compound, symmetry, case, method, result
Ti3ON, R-3, spin-orbit: if heavy, r2SCAN meta-GGA, "logarithmic average phonon frequency ω_log in r2SCAN, including any spin-orbit correction 31.2 meV; r2SCAN London penetration depth λ_L in the clean limit, including any SOC correction 85 nm; clean-limit coherence length (r2SCAN, with any SOC correction) 27 nm; spread of the SC gap Δ(k) over the FS (r2SCAN, incl. any SOC correction) 15 %; electron–phonon coupling constant times mean square phonon energy (r2SCAN, including any spin–orbit correction) 940 meV²"
hexagonal Nb₂CaCN₂, #194, spin-orbit: if heavy, r2SCAN meta-GGA, "logarithmic average phonon frequency ω_log in r2SCAN, including any spin-orbit correction 22.6 meV; r2SCAN London penetration depth λ_L in the clean limit, including any SOC correction 77 nm; clean-limit coherence length (r2SCAN, with any SOC correction) 51 nm; spread of the SC gap Δ(k) over the FS (r2SCAN, incl. any SOC correction) 19 %; electron–phonon coupling constant times mean square phonon energy (r2SCAN, including any spin–orbit correction) 896 meV²"
hexagonal titanium digermanide, #180, spin-orbit: if heavy, r2SCAN meta-GGA, "logarithmic average phonon frequency ω_log in r2SCAN, including any spin-orbit correction 20.6 meV; r2SCAN London penetration depth λ_L in the clean limit, including any SOC correction 49 nm; clean-limit coherence length (r2SCAN, with any SOC correction) 2048 nm; electron–phonon coupling constant times mean square phonon energy (r2SCAN, including any spin–orbit correction) 206 meV²"
Cu3SiH, Pm-3m, spin-orbit: if heavy, r2SCAN meta-GGA, "logarithmic average phonon frequency ω_log in r2SCAN, including any spin-orbit correction 20.7 meV; r2SCAN London penetration depth λ_L in the clean limit, including any SOC correction 35 nm; clean-limit coherence length (r2SCAN, with any SOC correction) 356 nm; spread of the SC gap Δ(k) over the FS (r2SCAN, incl. any SOC correction) 70 %; electron–phonon coupling constant times mean square phonon energy (r2SCAN, including any spin–orbit correction) 1039 meV²"
tetragonal NbZr₄N₂, #139, spin-orbit: if heavy, r2SCAN meta-GGA, "logarithmic average phonon frequency ω_log in r2SCAN, including any spin-orbit correction 10.3 meV; r2SCAN London penetration depth λ_L in the clean limit, including any SOC correction 64 nm; clean-limit coherence length (r2SCAN, with any SOC correction) 19 nm; spread of the SC gap Δ(k) over the FS (r2SCAN, incl. any SOC correction) 51 %; electron–phonon coupling constant times mean square phonon energy (r2SCAN, including any spin–orbit correction) 462 meV²"
rhombohedral Mo₂Nb₃B₁₂, #166, spin-orbit: if heavy, r2SCAN meta-GGA, "logarithmic average phonon frequency ω_log in r2SCAN, including any spin-orbit correction 29.0 meV; r2SCAN London penetration depth λ_L in the clean limit, including any SOC correction 57 nm; clean-limit coherence length (r2SCAN, with any SOC correction) 146 nm; spread of the SC gap Δ(k) over the FS (r2SCAN, incl. any SOC correction) 46 %; electron–phonon coupling constant times mean square phonon energy (r2SCAN, including any spin–orbit correction) 1062 meV²"
monoclinic TiSc₃N₃, #8, spin-orbit: if heavy, r2SCAN meta-GGA, "logarithmic average phonon frequency ω_log in r2SCAN, including any spin-orbit correction 36.3 meV; r2SCAN London penetration depth λ_L in the clean limit, including any SOC correction 79 nm; clean-limit coherence length (r2SCAN, with any SOC correction) 317 nm; spread of the SC gap Δ(k) over the FS (r2SCAN, incl. any SOC correction) 142 %; electron–phonon coupling constant times mean square phonon energy (r2SCAN, including any spin–orbit correction) 736 meV²"
trigonal MoV₂, #164, spin-orbit: if heavy, r2SCAN meta-GGA, "logarithmic average phonon frequency ω_log in r2SCAN, including any spin-orbit correction 23.3 meV; r2SCAN London penetration depth λ_L in the clean limit, including any SOC correction 42 nm; clean-limit coherence length (r2SCAN, with any SOC correction) 117 nm; spread of the SC gap Δ(k) over the FS (r2SCAN, incl. any SOC correction) 40 %; electron–phonon coupling constant times mean square phonon energy (r2SCAN, including any spin–orbit correction) 392 meV²"
TcRu2RhB4, P-6m2, spin-orbit: if heavy, r2SCAN meta-GGA, "logarithmic average phonon frequency ω_log in r2SCAN, including any spin-orbit correction 35.9 meV; electron–phonon coupling constant times mean square phonon energy (r2SCAN, including any spin–orbit correction) 643 meV²"
ScNb3N3, Pm-3m, spin-orbit: if heavy, r2SCAN meta-GGA, "logarithmic average phonon frequency ω_log in r2SCAN, including any spin-orbit correction 26.5 meV; r2SCAN London penetration depth λ_L in the clean limit, including any SOC correction 47 nm; clean-limit coherence length (r2SCAN, with any SOC correction) 324 nm; spread of the SC gap Δ(k) over the FS (r2SCAN, incl. any SOC correction) 83 %; electron–phonon coupling constant times mean square phonon energy (r2SCAN, including any spin–orbit correction) 685 meV²"
Rh2B, P63/mmc, spin-orbit: if heavy, r2SCAN meta-GGA, "logarithmic average phonon frequency ω_log in r2SCAN, including any spin-orbit correction 20.2 meV; r2SCAN London penetration depth λ_L in the clean limit, including any SOC correction 35 nm; clean-limit coherence length (r2SCAN, with any SOC correction) 397 nm; spread of the SC gap Δ(k) over the FS (r2SCAN, incl. any SOC correction) 79 %; electron–phonon coupling constant times mean square phonon energy (r2SCAN, including any spin–orbit correction) 314 meV²"
rhombohedral La₂K₃AsS₂, #166, spin-orbit: if heavy, r2SCAN meta-GGA, "logarithmic average phonon frequency ω_log in r2SCAN, including any spin-orbit correction 13.2 meV; electron–phonon coupling constant times mean square phonon energy 47 meV²"
tetragonal Sc₄O₅, #87, spin-orbit: if heavy, r2SCAN meta-GGA, "logarithmic average phonon frequency ω_log in r2SCAN, including any spin-orbit correction 37.7 meV; r2SCAN London penetration depth λ_L in the clean limit, including any SOC correction 57 nm; intrinsic coherence length ξ_0 212 nm; spread of the SC gap Δ(k) over the FS (r2SCAN, incl. any SOC correction) 32 %; electron–phonon coupling constant times mean square phonon energy (r2SCAN, including any spin–orbit correction) 832 meV²"
hexagonal Ti₃S₄, #176, spin-orbit: if heavy, r2SCAN meta-GGA, "logarithmic average phonon frequency ω_log in r2SCAN, including any spin-orbit correction 25.6 meV; electron–phonon coupling constant times mean square phonon energy (r2SCAN, including any spin–orbit correction) 188 meV²"
Ba2Ni2Cu, P-3m1, spin-orbit: if heavy, r2SCAN meta-GGA, "logarithmic average phonon frequency ω_log in r2SCAN, including any spin-orbit correction 7.9 meV; electron–phonon coupling constant times mean square phonon energy 27 meV²"
tetragonal PdLaSi₃, #107, spin-orbit: if heavy, r2SCAN meta-GGA, "logarithmic average phonon frequency ω_log in r2SCAN, including any spin-orbit correction 19.2 meV; r2SCAN London penetration depth λ_L in the clean limit, including any SOC correction 49 nm; clean-limit coherence length (r2SCAN, with any SOC correction) 1661 nm; electron–phonon coupling constant times mean square phonon energy (r2SCAN, including any spin–orbit correction) 256 meV²"
tetragonal CuNbTi, #129, spin-orbit: if heavy, r2SCAN meta-GGA, "logarithmic average phonon frequency ω_log in r2SCAN, including any spin-orbit correction 17.3 meV; r2SCAN London penetration depth λ_L in the clean limit, including any SOC correction 49 nm; clean-limit coherence length (r2SCAN, with any SOC correction) 78 nm; spread of the SC gap Δ(k) over the FS (r2SCAN, incl. any SOC correction) 60 %; electron–phonon coupling constant times mean square phonon energy (r2SCAN, including any spin–orbit correction) 279 meV²"
rhombohedral V₄TiC₅, #166, spin-orbit: if heavy, r2SCAN meta-GGA, "logarithmic average phonon frequency ω_log in r2SCAN, including any spin-orbit correction 29.4 meV; r2SCAN London penetration depth λ_L in the clean limit, including any SOC correction 68 nm; clean-limit coherence length (r2SCAN, with any SOC correction) 29 nm; spread of the SC gap Δ(k) over the FS (r2SCAN, incl. any SOC correction) 66 %; electron–phonon coupling constant times mean square phonon energy (r2SCAN, including any spin–orbit correction) 1180 meV²"
tetragonal Cd₄Ag₃Nb₇Ti₂, #123, spin-orbit: if heavy, r2SCAN meta-GGA, "logarithmic average phonon frequency ω_log in r2SCAN, including any spin-orbit correction 13.1 meV; r2SCAN London penetration depth λ_L in the clean limit, including any SOC correction 68 nm; intrinsic coherence length ξ_0 20 nm; spread of the SC gap Δ(k) over the FS (r2SCAN, incl. any SOC correction) 73 %; electron–phonon coupling constant times mean square phonon energy (r2SCAN, including any spin–orbit correction) 312 meV²"
rhombohedral Pd₃B₂, #167, spin-orbit: if heavy, r2SCAN meta-GGA, "logarithmic average phonon frequency ω_log in r2SCAN, including any spin-orbit correction 16.6 meV; electron–phonon coupling constant times mean square phonon energy (r2SCAN, including any spin–orbit correction) 261 meV²"
tetragonal AlMoNb₂, #131, spin-orbit: if heavy, r2SCAN meta-GGA, "logarithmic average phonon frequency ω_log in r2SCAN, including any spin-orbit correction 13.4 meV; r2SCAN London penetration depth λ_L in the clean limit, including any SOC correction 91 nm; clean-limit coherence length (r2SCAN, with any SOC correction) 8 nm; spread of the SC gap Δ(k) over the FS (r2SCAN, incl. any SOC correction) 66 %; electron–phonon coupling constant times mean square phonon energy (r2SCAN, including any spin–orbit correction) 423 meV²; thermodynamic critical magnetic field at 0 K 304 mT"
orthorhombic Nb₂TiB, #63, spin-orbit: if heavy, r2SCAN meta-GGA, "logarithmic average phonon frequency ω_log in r2SCAN, including any spin-orbit correction 16.6 meV; defect-free London length λ_L 51 nm; clean-limit coherence length (r2SCAN, with any SOC correction) 24 nm; spread of the SC gap Δ(k) over the FS (r2SCAN, incl. any SOC correction) 32 %; electron–phonon coupling constant times mean square phonon energy (r2SCAN, including any spin–orbit correction) 495 meV²"
hexagonal NiTc₇, #187, spin-orbit: if heavy, r2SCAN meta-GGA, "logarithmic average phonon frequency ω_log in r2SCAN, including any spin-orbit correction 18.6 meV; r2SCAN London penetration depth λ_L in the clean limit, including any SOC correction 51 nm; clean-limit coherence length (r2SCAN, with any SOC correction) 20 nm; spread of the SC gap Δ(k) over the FS (r2SCAN, incl. any SOC correction) 31 %; electron–phonon coupling constant times mean square phonon energy (r2SCAN, including any spin–orbit correction) 402 meV²"
tetragonal VTiC₂, #141, spin-orbit: if heavy, r2SCAN meta-GGA, "logarithmic average phonon frequency ω_log in r2SCAN, including any spin-orbit correction 33.0 meV; r2SCAN London penetration depth λ_L in the clean limit, including any SOC correction 52 nm; clean-limit coherence length (r2SCAN, with any SOC correction) 108 nm; spread of the SC gap Δ(k) over the FS (r2SCAN, incl. any SOC correction) 45 %; electron–phonon coupling constant times mean square phonon energy (r2SCAN, including any spin–orbit correction) 1091 meV²"
tetragonal NbZrCN, #129, spin-orbit: if heavy, r2SCAN meta-GGA, "logarithmic average phonon frequency ω_log in r2SCAN, including any spin-orbit correction 23.9 meV; defect-free London length λ_L 43 nm; clean-limit coherence length (r2SCAN, with any SOC correction) 21 nm; spread of the SC gap Δ(k) over the FS (r2SCAN, incl. any SOC correction) 31 %; electron–phonon coupling constant times mean square phonon energy (r2SCAN, including any spin–orbit correction) 1523 meV²"
tetragonal FeScSi₃, #107, spin-orbit: if heavy, r2SCAN meta-GGA, "logarithmic average phonon frequency ω_log in r2SCAN, including any spin-orbit correction 23.4 meV; r2SCAN London penetration depth λ_L in the clean limit, including any SOC correction 65 nm; clean-limit coherence length (r2SCAN, with any SOC correction) 270 nm; spread of the SC gap Δ(k) over the FS (r2SCAN, incl. any SOC correction) 67 %; electron–phonon coupling constant times mean square phonon energy (r2SCAN, including any spin–orbit correction) 375 meV²"
cubic Sc₈CO₇, #225, spin-orbit: if heavy, r2SCAN meta-GGA, "logarithmic average phonon frequency ω_log in r2SCAN, including any spin-orbit correction 34.7 meV; r2SCAN London penetration depth λ_L in the clean limit, including any SOC correction 55 nm; clean-limit coherence length (r2SCAN, with any SOC correction) 73 nm; spread of the SC gap Δ(k) over the FS (r2SCAN, incl. any SOC correction) 42 %; electron–phonon coupling constant times mean square phonon energy (r2SCAN, including any spin–orbit correction) 889 meV²; thermodynamic critical magnetic field at 0 K 64 mT"
hexagonal AlNbB₄, #191, spin-orbit: if heavy, r2SCAN meta-GGA, "logarithmic average phonon frequency ω_log in r2SCAN, including any spin-orbit correction 39.8 meV; electron–phonon coupling constant times mean square phonon energy (r2SCAN, including any spin–orbit correction) 580 meV²"
rhombohedral Al₂B₃, #166, spin-orbit: if heavy, r2SCAN meta-GGA, "logarithmic average phonon frequency ω_log in r2SCAN, including any spin-orbit correction 38.6 meV; r2SCAN London penetration depth λ_L in the clean limit, including any SOC correction 29 nm; clean-limit coherence length (r2SCAN, with any SOC correction) 265 nm; spread of the SC gap Δ(k) over the FS (r2SCAN, incl. any SOC correction) 84 %; electron–phonon coupling constant times mean square phonon energy (r2SCAN, including any spin–orbit correction) 1432 meV²"
tetragonal vanadium monoboride, #141, spin-orbit: if heavy, r2SCAN meta-GGA, "logarithmic average phonon frequency ω_log in r2SCAN, including any spin-orbit correction 43.7 meV; electron–phonon coupling constant times mean square phonon energy (r2SCAN, including any spin–orbit correction) 614 meV²"
hexagonal RhTc₃Y₂, #194, spin-orbit: if heavy, r2SCAN meta-GGA, "logarithmic average phonon frequency ω_log in r2SCAN, including any spin-orbit correction 12.8 meV; r2SCAN London penetration depth λ_L in the clean limit, including any SOC correction 52 nm; clean-limit coherence length (r2SCAN, with any SOC correction) 498 nm; spread of the SC gap Δ(k) over the FS (r2SCAN, incl. any SOC correction) 118 %; electron–phonon coupling constant times mean square phonon energy (r2SCAN, including any spin–orbit correction) 133 meV²"
Y2InZrN2, P63/mmc, spin-orbit: if heavy, r2SCAN meta-GGA, "logarithmic average phonon frequency ω_log in r2SCAN, including any spin-orbit correction 18.2 meV; electron–phonon coupling constant times mean square phonon energy (r2SCAN, including any spin–orbit correction) 259 meV²"